Computed values

HSE06 run on HfPtS3Te [P3m1, no. 156], same cell size and shape as TiPtS3Te finished: computed band gap = 0.49 eV
SevenNet-l3i5 (machine-learned potential) run on CsBaBi [P4/nmm], at 3 GPa finished: volume = 45.9 A^3/atom